When Al1 Ga4 In2 Sc1 Se12 in P1, No. 1 (+0.75% biaxial strain parallel to (010)) is calculated with GLLB-SC, the theoretical smallest valence-to-conduction band gap at the same k-point is 1.467 eV.
When Mg1 O4 Pt1 Ti1 in Imma, No. 74 (uniaxial [001] strain of -1%) is calculated with DFT-PBEsol, the maximum first-shell Mg–neighbour separation r_max is 2.054 Å and the mean strain normal to the load axis is 0.343 %.